Computed values

Q: What does HSEsol give for AgPd2Zn (space group Fm-3m) (on the lattice of MgPd2Zn)?
A: The calculated band gap is 0.00 eV.

Q: What does DFT-r2SCAN give for LaY4Ga5 (space group P4/mmm)?
A: The density is 5.977 g/cm³, the mean distance to the nearest neighbour is 3.101 Å, the lattice constant a is 3.600 Å, the lattice constant c is 18.07 Å and the mean distance from the Ga site to its first shell of neighbours is 3.214 Å.

Task: estimate the MACE-MPA-0+D3(BJ) (machine-learned potential) result for Ta4Ir5Sb5 (space group I-4).
Answer: energy of formation -0.22 eV/atom

Task: estimate the DFT-r2SCAN result for Au7Ag2In2 (space group C2/m) (+0.5% uniaxial strain along [001]).
Answer: volume 19.3 Å³/atom